First-principles data

Compound, System, Functional, Calculated band gap [eV]
GeBi2Te4, nanosheet, MS2, 0.50